Computed values

When bulk ZnS (2H, P63mc) is measured, the band gap is 3.91 eV (2 K, gap at Gamma). Calculations on a (11-20)-oriented wurtzite zinc monosulfide surface [P6_3mc, No. 186] (7.6 Å film) with DFT-HSE06 yield a computed minimum direct band gap of 3.985 eV.

Calculations on a (100)-oriented hafnium titanate surface [P-42_1m, No. 113] (4.7 Å film) with AM05 (remark: doubtful: it includes the strain energy of another functional's geometry) yield a surface formation energy of 0.94 J m⁻².

With PET-OMat-S (machine-learned potential), we obtain for the magnesium zinc cadmium telluride Mg3ZnCd2Te6 [Cm, No. 8] a volume of 34.2 Å3/atom.

Calculations on the cesium titanium iodide CsTiI3 [Pm-3m, No. 221] with DFT-PBEsol yield a formation energy of -1.14 eV/atom.